formula & symmetry & experiment & theory & remark & result \\
\hline
Tl4InNbS6 & Cm & - & DFT-LDA & - & G_H 15.75 GPa; Young's modulus (Voigt–Reuss–Hill average) 41.47 GPa \\
Na2BaMgN2O8 & #147 & - & MACE-MPA-0+D3(BJ) (machine-learned potential) & - & G_H 35.17 GPa; Young's modulus (Voigt–Reuss–Hill average) 89.60 GPa; elastic modulus C11 150.8 GPa; elastic modulus C12 74.19 GPa; elastic modulus C13 38.11 GPa; elastic modulus C33 65.02 GPa \\
Y2TaNbO8 & #1 & - & MACE-MPA-0 (machine-learned potential) & - & G_H 70.84 GPa; Young's modulus (Voigt–Reuss–Hill average) 182.8 GPa; max. Γ phonon freq. (computed cell) 742.9 cm^-1; formation energy referenced to the P21 phases of YNbO4 and YTaO4 -0.132 meV/atom \\
Ba2ZrPbO6 & #225 & - & GGA-PBEsol & - & G_H 79.86 GPa; Young's modulus (Voigt–Reuss–Hill average) 201.7 GPa; elastic modulus C11 263.3 GPa; elastic modulus C12 80.68 GPa; elastic modulus C44 73.03 GPa \\
BaGaO2F & P4/mmm & - & DFT-LDA & - & G_H 88.90 GPa; Young's modulus (Voigt–Reuss–Hill average) 223.3 GPa; elastic modulus C11 266.8 GPa; elastic modulus C12 137.7 GPa; elastic modulus C13 87.25 GPa; elastic modulus C33 228.1 GPa \\
Co4AlSiO8 & #216 & - & MACE-MPA-0 (machine-learned potential) & - & G_H 54.25 GPa; Young's modulus (Voigt–Reuss–Hill average) 147.3 GPa; max. Γ phonon freq. (computed cell) 752.8 cm^-1; formation energy referenced to the Fd-3m phases of Co2AlO4 and Co2SiO4 11.60 meV/atom; VRH Poisson's ratio 0.358; longitudinal wave speed c_L in a polycrystal 7.045 km s⁻¹ \\
MgCdZnHgTe4 & Aem2 & - & PET-MAD-S 1.6 (machine-learned potential) & - & G_H 15.89 GPa; Young's modulus (Voigt–Reuss–Hill average) 42.08 GPa; max. Γ phonon freq. (computed cell) 262.6 cm^-1; formation energy referenced to the Pmm2 phases of MgCdHg2Te4 and MgCdZn2Te4 -2.852 meV/atom; VRH Poisson's ratio 0.325; longitudinal wave speed c_L in a polycrystal 3.266 km s⁻¹ \\
InAl2N3 & #36 & - & r2SCAN meta-GGA & - & G_H 94.91 GPa; Young's modulus (Voigt–Reuss–Hill average) 242.8 GPa; VRH Poisson's ratio 0.279; estimated Vickers hardness (empirical correlation) 14.33 GPa; longitudinal wave speed c_L in a polycrystal 7.976 km s⁻¹; polycrystalline transverse sound velocity 4.413 km s⁻¹ \\
AgAu3Hg4Te4I4 & #6 & - & PET-OMAD-S (machine-learned potential) & - & G_H 8.77 GPa; Young's modulus (Voigt–Reuss–Hill average) 23.66 GPa; max. Γ phonon freq. (computed cell) 185.6 cm^-1 \\
ordered Mg0.2Zn0.8S & #160 & - & PET-OMat-S (machine-learned potential) & - & G_H 29.91 GPa; Young's modulus (Voigt–Reuss–Hill average) 77.95 GPa; elastic modulus C11 109.4 GPa; elastic modulus C12 49.10 GPa; elastic modulus C13 38.04 GPa; elastic modulus C33 124.4 GPa \\
FeCo2Zn & P4/mmm & - & PET-OMat-S (machine-learned potential) & - & G_H 75.51 GPa; Young's modulus (Voigt–Reuss–Hill average) 196.7 GPa; elastic modulus C11 226.6 GPa; elastic modulus C12 147.1 GPa; elastic modulus C13 137.7 GPa; elastic modulus C33 199.7 GPa \\
Be2ZnCdSe3Te & Pmm2 & - & GGA-PBE & - & G_H 29.15 GPa; Young's modulus (Voigt–Reuss–Hill average) 74.72 GPa; max. Γ phonon freq. (computed cell) 473.3 cm^-1; formation energy referenced to the Pmm2 phases of Be2Cd2Se3Te and Be2Zn2Se3Te 9.163 meV/atom; VRH Poisson's ratio 0.281; longitudinal wave speed c_L in a polycrystal 4.352 km s⁻¹ \\
CdHgZnS3 & P3m1 & - & MACE-MPA-0 (machine-learned potential) & - & G_H 17.96 GPa; Young's modulus (Voigt–Reuss–Hill average) 48.44 GPa; elastic modulus C11 80.32 GPa; elastic modulus C12 37.56 GPa; elastic modulus C13 36.87 GPa; elastic modulus C33 99.48 GPa \\
ordered Sn0.25Si0.75 & #156 & - & MACE-MPA-0 (machine-learned potential) & - & G_H 31.96 GPa; Young's modulus (Voigt–Reuss–Hill average) 83.18 GPa; elastic modulus C11 110.8 GPa; elastic modulus C12 51.48 GPa; elastic modulus C13 39.20 GPa; elastic modulus C33 149.1 GPa \\
Hf3ZrMo2N6 & #146 & - & SevenNet-0 (machine-learned potential) & - & G_H 95.40 GPa; Young's modulus (Voigt–Reuss–Hill average) 253.5 GPa; elastic modulus C11 342.4 GPa; elastic modulus C12 146.7 GPa; elastic modulus C13 184.2 GPa; elastic modulus C33 592.1 GPa \\
Fe2Co2PtNi & #123 & - & EAM (force field) & - & G_H 66.03 GPa; Young's modulus (Voigt–Reuss–Hill average) 177.9 GPa; elastic modulus C11 229.1 GPa; elastic modulus C12 184.2 GPa; elastic modulus C13 172.5 GPa; elastic modulus C33 225.9 GPa \\
BaLiAgGeSe4 & I-4 & - & MACE-MPA-0 (machine-learned potential) & - & G_H 14.85 GPa; Young's modulus (Voigt–Reuss–Hill average) 38.71 GPa; max. Γ phonon freq. (computed cell) 297.7 cm^-1; formation energy referenced to the I222 phases of BaAg2GeSe4 and BaLi2GeSe4 -2.350 meV/atom; VRH Poisson's ratio 0.303; longitudinal wave speed c_L in a polycrystal 3.253 km s⁻¹ \\
FeMo2Ni2 & #12 & - & PET-OMat-S (machine-learned potential) & not the ground state & G_H 77.33 GPa; Young's modulus (Voigt–Reuss–Hill average) 207.5 GPa; max. Γ phonon freq. (computed cell) 296.1 cm^-1; formation energy referenced to the C2/m phases of Fe3Ni2 and Mo3Ni2 7.526 meV/atom; VRH Poisson's ratio 0.342; longitudinal wave speed c_L in a polycrystal 5.815 km s⁻¹ \\
Mo4S3Se2Te3 & #8 & - & PBE+D3(BJ) & - & G_H 38.26 GPa; Young's modulus (Voigt–Reuss–Hill average) 92.59 GPa \\
copper gallium sulfide (CuGaS2) & #31 & CuGaS2 (I-42d): Debye temperature 356 K (T to 0 K limit) & PET-MAD-S 1.6 (machine-learned potential) & - & G_H 29.10 GPa; Young's modulus (Voigt–Reuss–Hill average) 77.24 GPa; VRH Poisson's ratio 0.327; longitudinal wave speed c_L in a polycrystal 5.104 km s⁻¹; polycrystalline transverse sound velocity 2.587 km s⁻¹; elastic-constant Debye temperature T_D 324.4 K \\
PdNiSi2 & #11 & - & PET-OMat-S (machine-learned potential) & - & G_H 54.48 GPa; Young's modulus (Voigt–Reuss–Hill average) 146.0 GPa \\
B2PN & #115 & - & DFT-LDA & - & G_H 222.6 GPa; Young's modulus (Voigt–Reuss–Hill average) 510.8 GPa; elastic modulus C11 538.0 GPa; elastic modulus C12 41.45 GPa \\
HfZr3Si4S4 & I4mm & - & PET-MAD-S 1.6+D3(BJ) (machine-learned potential) & - & G_H 87.88 GPa; Young's modulus (Voigt–Reuss–Hill average) 214.8 GPa; max. Γ phonon freq. (computed cell) 389.9 cm^-1; formation energy referenced to the P4/nmm phases of ZrSiS and HfSiS -1.083 meV/atom; VRH Poisson's ratio 0.222; longitudinal wave speed c_L in a polycrystal 6.542 km s⁻¹ \\
Al3InPAs2Sb & #38 & - & PET-OMat-S (machine-learned potential) & - & G_H 26.61 GPa; Young's modulus (Voigt–Reuss–Hill average) 70.25 GPa; max. Γ phonon freq. (computed cell) 305.7 cm^-1; formation energy referenced to the Cmmm phases of In4PAs2Sb and Al4PAs2Sb 18.02 meV/atom; VRH Poisson's ratio 0.320; longitudinal wave speed c_L in a polycrystal 4.475 km s⁻¹ \\
BaSrBi & #44 & - & PET-MAD-S 1.6+D3(BJ) (machine-learned potential) & - & G_H 18.51 GPa; Young's modulus (Voigt–Reuss–Hill average) 44.72 GPa; VRH Poisson's ratio 0.208; longitudinal wave speed c_L in a polycrystal 2.926 km s⁻¹; polycrystalline transverse sound velocity 1.777 km s⁻¹; elastic-constant Debye temperature T_D 169.6 K \\
rock-salt scandium nitride & #225 & - & MACE-MPA-0 (machine-learned potential) & - & G_H 164.4 GPa; Young's modulus (Voigt–Reuss–Hill average) 383.9 GPa; elastic modulus C11 387.9 GPa; elastic modulus C12 94.85 GPa; elastic modulus C44 177.5 GPa; VRH Poisson's ratio 0.168 \\
Al2GaF9 & P-3m1 & - & GGA-PBEsol & - & G_H 70.68 GPa; Young's modulus (Voigt–Reuss–Hill average) 178.9 GPa; max. Γ phonon freq. (computed cell) 744.1 cm^-1; VRH Poisson's ratio 0.266; longitudinal wave speed c_L in a polycrystal 8.175 km s⁻¹; polycrystalline transverse sound velocity 4.620 km s⁻¹ \\
YScN2 & #123 & - & GGA-PBE & - & G_H 132.1 GPa; Young's modulus (Voigt–Reuss–Hill average) 316.1 GPa; elastic modulus C11 350.7 GPa; elastic modulus C12 78.20 GPa; elastic modulus C13 89.92 GPa; elastic modulus C33 344.9 GPa \\
ordered Zr0.5Ti0.5Li & #74 & - & PET-OMat-S (machine-learned potential) & - & G_H 16.10 GPa; Young's modulus (Voigt–Reuss–Hill average) 40.89 GPa; max. Γ phonon freq. (computed cell) 350.4 cm^-1; formation energy referenced to the P4/nmm phases of ZrLi and TiLi 11.93 meV/atom; VRH Poisson's ratio 0.270; longitudinal wave speed c_L in a polycrystal 4.040 km s⁻¹ \\
Zr2SnGeO8 & I-42m & - & MACE-MPA-0+D3(BJ) (machine-learned potential) & - & G_H 73.52 GPa; Young's modulus (Voigt–Reuss–Hill average) 198.1 GPa; elastic modulus C11 383.8 GPa; elastic modulus C12 159.3 GPa; elastic modulus C13 133.1 GPa; elastic modulus C33 334.5 GPa \\
TiSnGe4Si2O16 & #25 & - & rigid-ion Morse (force field) & - & G_H 136.4 GPa; Young's modulus (Voigt–Reuss–Hill average) 350.0 GPa; max. Γ phonon freq. (computed cell) 989.8 cm^-1; formation energy referenced to the Pmmn phases of SnGe2SiO8 and TiGe2SiO8 2.154 meV/atom; VRH Poisson's ratio 0.283; longitudinal wave speed c_L in a polycrystal 9.008 km s⁻¹ \\
V2NbB2C & P-3m1 & - & MACE-MPA-0 (machine-learned potential) & - & G_H 153.3 GPa; Young's modulus (Voigt–Reuss–Hill average) 389.4 GPa; elastic modulus C11 464.5 GPa; elastic modulus C12 173.1 GPa; elastic modulus C13 206.7 GPa; elastic modulus C33 436.4 GPa \\